DFT results

crystal & space group & case & functional & volume [Å³/atom] \\
\hline
AgSb & Cmcm & - & r2SCAN+rVV10 & 22.4 \\
ordered Cd₀.₈₇₅Zn₀.₁₂₅Te & F4̄3m & - & r2SCAN+rVV10 & 33.7 \\
ZnₓMg₁₋ₓV₂O₄ (x = 0.375) & I4₁/a & randomly mixed alloy & r2SCAN+U & 10.7 \\
SnLa₂Br₈ & C2/m & - & r2SCAN+rVV10 & 32.5 \\